Calculated properties

Compound, Space group, System, Theory, Remark, Magnetization M [μB per atom]
ScRuCo₂C, "P4/mmm, No. 123", +2% isotropic strain within the (001) plane, PBEsol+SOC, -, 0.2
ordered VI₀.₇₅Br₁.₂₅, "Cm, No. 8", -, DD-r2SCANH, not the ground state, 1.0
MgV2Cl6, C2/m, -, PBEsol+SOC, not the ground state, 0.7
In₂MnZnF₆, "Fm3̄m, No. 225", -, r2SCAN+rVV10, -, 0.5